Computed values

- AlMe3 adsorbed on Ru(0001), with a full layer of H in fcc hollows, undissociated, 0.99 molecules/nm²: r2SCAN+rVV10 (remark: not checked against measurements; counts from the monomer, though the vapour can be largely dimers) adsorption energy, defined as E(adsorbate/surface) − E(surface) − E(free adsorbate) -0.61 eV
- NH adsorbed on a free monolayer of MoS2, coverage 0.72 per nm², intact: rev-vdW-DF2//r2SCAN+rVV10 (remark: not checked against measurements) adsorption energy, defined as E(adsorbate/surface) − E(surface) − E(free adsorbate) -2.00 eV
- HF adsorbed on bare zinc-blende ZnS(110), undissociated, 0.82 molecules/nm²: RPBE-D3//r2SCAN+rVV10 (remark: the same calculation in r2SCAN+rVV10 missed its lab check) adsorption energy, defined as E(adsorbate/surface) − E(surface) − E(free adsorbate) -0.46 eV
- polar dissociation of an isolated SiF(OH)₃ molecule to Si(OH)₃⁺ and F⁻ by electron impact: PBE0-D3(BJ)//ωB97X-D3(BJ) (remark: not checked against measurements) 0 K thermochemical limit for the reaction 10.36 eV